Simulation summary

Q: What does HSE06 give for an iodine dopant on a tellurium site (I_Te) in tellurobismuthite (Bi2Te3) (site 3a, first coordination shell 6 × Bi, average site–Bi distance 3.27 Å) (remark: a further charge may be stable; this method missed its lab check)?
A: The highest stable charge is 1 e and the lowest stable charge is 0.00 e.

Q: What does binary-encounter-Bethe (BEB) theory on G0W0 levels//ωB97X-D3(BJ) give for gaseous ZrClBr (name: bromochlorozirconium) (remark: not checked against measurements)?
A: The total electron-impact ionization cross section at 50 eV is 13.2 Å², the total electron-impact ionization cross section at 70 eV is 13.3 Å², the total electron-impact ionization cross section at 100 eV is 12.4 Å², the total electron-impact ionization cross section at 200 eV is 9.36 Å², the total electron-impact ionization cross section at 500 eV is 5.28 Å² and the total electron-impact ionization cross section at 1000 eV is 3.15 Å².

Task: estimate the ωB97M-V//ωB97X-D3(BJ) result for gaseous TeMe(NHtBu) (name: (tert-butylamido)(methyl)tellurium).
Answer: Te 5p share of the extra electron's orbital in the relaxed anion 74 %, N 2p share of the extra electron's orbital in the relaxed anion 16 % and root-mean-square radius of the extra electron's orbital in the relaxed anion 2.1 Å

Q: What does ωB97X-D3(BJ) give for gaseous Cr(CO)5(NCMe)⁻ (doublet, in loosely held pieces, anion of: (acetonitrile)pentacarbonylchromium)?
A: The Hirshfeld charge on the Cr atom is 0.13 e and the Hirshfeld spin population on the Cr atom is 0.32.

Task: estimate the TASK on r2SCAN+rVV10 geometries result for FE Hf0.5Zr0.5O2(001) (Pca2_1) between Si-terminated CoSi2(001) plates with no voltage across them (8 cation planes thick, ordered alloy, fluorite-type CoSi2 strained to fit the film, abrupt single-domain model, polarization counted from cubic fluorite, with 1 O added for each outermost cation at its top interface, polarized toward the top interface) (remark: not checked against measurements; the electrode is strained by up to 5.1%; an electrode reconstructed).
Answer: shift of the top interface's electron barrier from the stoichiometric interface's -0.41 eV

Task: estimate the PBEsol result for the band of the antisymmetric deformation of CH3 bonded to Mo and Si (the higher in wavenumber of 2 such; 2 modes per cell) at the reacting site after the step SiHMe3 → SiMe3* + H* on bare Mo(110) (1.1 nm² cell) (remark: such values missed their lab check in r2SCAN+rVV10; the product may have lower forms).
Answer: harmonic wavenumber (intensity-weighted mean) 1404 cm-1

Q: What does RPBE//rev-vdW-DF2 give for the reaction HCHO* → HCO* + H* on Ru(0001) precovered with 1.9 chd per nm² (1.59 nm² cell, chd: 1,3-cyclohexadiene) (remark: any barrier to entering the layer is left out)?
A: The energy of the transition state relative to the gas-phase reactant is -0.46 eV.

Task: estimate the LAK on r2SCAN geometries result for an O atom (bonded to 3 In; to 3 In and 1 Ga without the defect; 2.81 Å from the defect) at interstitial H (charge -1; as a hydroxyl; nearest metals Ga at 2.5 Å, In at 2.6 Å, In at 2.7 Å, In at 3.0 Å and In at 3.2 Å) in amorphous In-Ga-Zn oxide (In:Ga:Zn = 2:3:1) (remark: such values missed their lab check; a learned potential made the glass; it may ionize in a larger cell; metals trap two of the electrons, and in HSE06 such forms are almost never as stable as charge +1).
Answer: quadrupole coupling C_Q of ¹⁷O 3.60 MHz